According to RPBE//r²SCAN+rVV10, the reaction OH* + MeOH → OMe* + H2O (surface group's replacement) on hydroxylated β-Ga2O3(010) with 5.8 terminal and 5.8 bridging OH/nm² (cell cross-section 1.37 nm² parallel to the surface) (remark: not checked against measurements; the barrier may be largely the molecule's release from another site) has an E_a (relative to the adsorbed state) of 0.62 eV, a saddle-point energy relative to the separated reactants of 0.56 eV, a reverse activation energy from the adsorbed products of 0.62 eV and an effective energy barrier including the desorption step (largest climb from any state to any later state) of 0.62 eV.
According to HSE06-D3(BJ)//r²SCAN+rVV10 with a ωB97M-V cluster correction, the etch step (*O)SiF2(CH3) + HF(g) + H2O(g) → *OH + H2O(g) + SiF3(CH3)(g) (HF breaking the last Si-O back bond, with H2O as the proton's relay) on α-cristobalite SiO2(101) surface with 4.9 single silanols/nm² (computational cell spanning 1.63 nm² in the surface plane) (remark: r2SCAN+rVV10 missed its lab check on barriers) has a forward barrier from the adsorbed state of 0.93 eV, a relative TS energy (separated reactants = 0) of -0.37 eV, a reverse activation energy relative to the adsorbed products of 0.61 eV and an overall E_a (max. rise from any state to a later one, incl. desorption) of 1.35 eV.
At the RPBE//r²SCAN+rVV10 level, the reaction GaCl3(g) + NH2* → NH(GaCl2)* + HCl(g) (exchange with a surface group; the two bonds swap partners) at a surface In atom on InN (10-10) surface, otherwise clean (neighbouring N atom carrying H, lateral cell area 1.61 nm²) (remark: not checked against measurements; a lower path may exist; no saddle was found; the surface rearranged as it relaxed) shows an E_a (relative to the adsorbed state) of 2.96 eV.
According to HSE06-D3(BJ)//r²SCAN+rVV10, the etch step (*Ge)GeHCl2 + HCl(g) → *GeH + GeHCl3(g) (HCl breaking the last Ge-Ge back bond) on Ge(111), with one H on each top Ge atom (1.25 nm² cell) (remark: r2SCAN+rVV10 missed its lab check on barriers; a lower path may exist) has a forward barrier from the adsorbed state of 2.02 eV, a relative TS energy (separated reactants = 0) of 1.75 eV and a reverse activation energy relative to the adsorbed products of 1.81 eV.
At the r²SCAN+rVV10 level, the reaction Si(SiH3)4(g) + H* → Si(SiH3)3* + SiH4(g) (exchange with a surface group; the two bonds swap partners) at a surface Si atom on (111) face of silicon capped with hydrogen atoms (cell cross-section 1.15 nm² parallel to the surface) (remark: not checked against measurements) shows an E_a (relative to the adsorbed state) of 2.77 eV, a saddle-point energy relative to the separated reactants of 2.44 eV, a reverse activation energy from the adsorbed products of 2.89 eV and an effective energy barrier including the desorption step (largest climb from any state to any later state) of 2.77 eV.
At the RPBE//r²SCAN+rVV10 level, the reaction CH3* + H* → CH4(g) (recombinative desorption) at two bonded surface atoms (Ga-CH3 and N-H) on otherwise clean GaN(10-10), with one Si atom in the nearest like top site that isn't bonded to the site (1.32 nm² cell) (remark: r2SCAN+rVV10 missed its lab check on barriers) shows a forward reaction barrier, E_a,fwd of 2.35 eV and a reverse activation energy from the adsorbed products of 1.12 eV.
At the r²SCAN+rVV10 level, the reaction In-O + NH3 → In-NH2 + H-O of one molecule with one In-O bond in a-In2O3 (for one 2.16 Å In–O linkage taken as typical, its attacked In having 6 bonds to O and its outgoing O bridging 4 In at 100°, 110° and 127° to the linkage) (remark: barely checked against measurements; a learned potential made the glass; other bonds change too; probably about 0.2 eV too low, to judge by coupled cluster on molecules; the search is unsure in glasses with a metal; includes the molecule's move from another atom, where it may react more easily) shows an energy barrier relative to the most stable pre-reaction complex at the bond of 0.50 eV.
According to rev-vdW-DF2//r²SCAN+rVV10, the ligand transfer F* + SiI4 → I* + SiFI3, which hands I to a top La atom (originally bonded to 9 F) on LaF3(0001) (1.33 nm² cell) (remark: r2SCAN+rVV10 missed its lab check on barriers; other bonds change too) has an activation energy E_a, referenced to the adsorbed state of 0.53 eV, a transition-state energy vs. reactants at infinite separation of -0.09 eV, a reverse activation energy from the adsorbed products of 1.14 eV and an overall activation barrier including product desorption (maximum energy increase from any state to a subsequent one) of 0.67 eV.
According to r²SCAN+rVV10, the etch step COF2(g) → COF (on 1 O) + F (on 1 W) (COF2 breaking its C-F bond) on unmodified (001) face of monoclinic-phase WO3 (simulation cell with a 1.08 nm² cross-section parallel to the surface) (remark: not checked against measurements) has an activation energy E_a, referenced to the adsorbed state of 1.04 eV, a transition-state energy vs. reactants at infinite separation of 0.23 eV, a reverse activation barrier, E_a,rev of 0.93 eV and an overall activation energy, taken as the largest climb from any state to a later one of 1.04 eV.
At the r²SCAN+rVV10 level, the ligand transfer Cl* + Htfac → tfac* + HCl (tfac = trifluoroacetylacetonate), which hands tfac to a top Hf atom (originally bonded to 4 O and 3 Cl) on chlorinated monoclinic HfO2(-111), with 9.2 Cl per nm² (1.31 nm² cell) (remark: this method missed its lab check on barriers; a higher saddle may lie on the way; a lower path may exist; includes the strain of a crowded layer) shows an activation energy E_a, referenced to the adsorbed state of 1.43 eV, a transition-state energy vs. reactants at infinite separation of 0.88 eV and an overall activation barrier including product desorption (maximum energy increase from any state to a subsequent one) of 1.43 eV.
According to RPBE//r²SCAN+rVV10, the reaction SiH4(g) → SiH3* + H* (dissociative adsorption) at two atoms of one trimer (bare As and bare As) on bare GaAs(111)B surface in its (2×2) phase (cell cross-section 1.66 nm² parallel to the surface) (remark: r2SCAN+rVV10 missed its lab check on barriers; a lower path may exist) has an E_a (relative to the adsorbed state) of 1.81 eV, a saddle-point energy relative to the separated reactants of 1.95 eV and an overall reaction barrier, maximum energy rise from any state to a subsequent state of 1.95 eV.
According to rev-vdW-DF2//r²SCAN+rVV10, the reaction SiCl4 → SiCl3* + Cl* (dissociative adsorption) on pristine Ta(110) surface (cell cross-section 1.23 nm² parallel to the surface) (remark: r2SCAN+rVV10 missed its lab check on barriers) has an E_a (relative to the adsorbed state) of 0.07 eV, a saddle-point energy relative to the separated reactants of -0.28 eV and an overall reaction barrier, maximum energy rise from any state to a subsequent state of 0.07 eV.
According to r²SCAN+rVV10, the reaction CH3* + H* → CH4(g) (recombinative desorption) at two top atoms that face each other across a trough (In-CH3 and P-H) on InP (110) surface, otherwise clean (cell cross-section 1.47 nm² parallel to the surface) (remark: this method missed its lab check on barriers) has a forward reaction barrier, E_a,fwd of 1.04 eV and a reverse activation energy from the adsorbed products of 1.73 eV.
At the PBE0-D3(BJ) on r²SCAN+rVV10 geometries level, the reaction Si-N + HCl → Si-Cl + H-N of one molecule with one Si-N bond in a-Hf2Si2O5N2 (at the bond giving the lowest saddle point located) (remark: barely checked against measurements; a learned potential made the glass; probably about 0.2 eV too low, to judge by coupled cluster on molecules; the search is unsure in glasses with a metal; the molecule may have easier ways to react; the attacked bond doesn't fully break; includes the molecule's move from another atom, where it may react more easily) shows an energy barrier relative to the most stable pre-reaction complex at the bond of 0.53 eV.
At the rev-vdW-DF2 on r²SCAN+rVV10 geometries level, the reaction Al-O + CH3OH → Al-OCH3 + H-O of one molecule with one Al-O bond in amorphous LaAlO3 (at the bond with the lowest transition state found) (remark: barely checked against measurements; a learned potential made the glass; probably about 0.2 eV too low, to judge by coupled cluster on molecules; the search is unsure in glasses with a metal; the molecule may have easier ways to react; the attacked bond doesn't fully break) shows an energy barrier relative to the most stable pre-reaction complex at the bond of 0.42 eV.
According to r²SCAN+rVV10, the reaction Ti(NMe2)4 → Ti(NMe2)3* + NMe2* (dissociative adsorption) on pristine Pd(111) surface (cell cross-section 1.05 nm² parallel to the surface) (remark: this method missed its lab check on barriers; crowded by its periodic images; r2SCAN+rVV10's magnetism here may be an artefact; the saddle may be that of another motion) has an E_a (relative to the adsorbed state) of 0.76 eV, a saddle-point energy relative to the separated reactants of -2.29 eV, a barrier for the reverse reaction of 0.03 eV and an overall reaction barrier, maximum energy rise from any state to a subsequent state of 0.76 eV.